Simulation summary

crystal & case & method & remark & heat of solution at saturation [eV] & change of volume [Å³ per solute atom] \\
\hline
α-Zr$_{5}$Si$_{4}$ & dilute Nb impurity & DFT (r2SCAN) & it replaces Zr & -0.13 & -5.8 \\